{"compound": "gaseous W(CO)4(NMe3)", "system": "name: tetracarbonyl(trimethylamine)tungsten", "method": "ωB97M-V//ωB97X-D3(BJ)", "remark": "not checked against measurements; far from the other functionals", "ionization energy (adiabatic, cation rearranged) [eV]": 6.80}
{"compound": "clean Pd(111)", "system": "ordered monolayer of the carboxylic acid C19H38O2 (R-COOH → RCOO* + ½ H2, R = octadecyl), grafting density 3.81 molecules/nm², 1 per simulation cell", "method": "optB88-vdW on rev-vdW-DF2 geometries", "remark": "not checked against measurements; r2SCAN+rVV10's magnetism here may be an artefact", "per-molecule reaction energy ΔEr (from the uncoated surface and gaseous reactant, ΔEr < 0 favorable) [eV]": -2.48}
{"compound": "ordered Hf₀.₅Zr₀.₅O₂", "space_group": "Pc, No. 7", "system": "pair made of a W atom occupying a Hf lattice site and a La atom occupying a Hf lattice site, polar orthorhombic phase, Hf and Zr in alternate (001) planes, charge -1, spin 1, about C1 symmetry, nucleus: W with 7 O at 2.02 to 2.19 Å, part of the defect and with the most spin", "method": "DD-PBE0 on HSE06 geometries", "net spin within the atom's Voronoi cell [electrons]": 1.497}
{"compound": "amorphous In-Ga oxide (In:Ga = 1:5)", "system": "Ga atom (bonded to 4 O; 3.68 Å from the defect) at interstitial H (charge -1; as H on metal; nearest metals Ga at 1.6 Å, Ga at 1.9 Å, Ga at 2.6 Å, Ga at 2.9 Å and Ga at 3.0 Å)", "method": "DFT-r2SCAN", "remark": "not checked against measurements; a learned potential made the glass; usually not the lowest form at this charge; without the cell's charged background, about 0.2 eV higher per unit of positive charge; with the core hole its sign may differ", "initial-state ΔBE(Ga 1s) vs. the Ga mean in the defect-free film [eV]": 0.56, "Ga 1s binding energy shift without final-state effects, relative to the same atom in the absence of the defect [eV]": -0.06}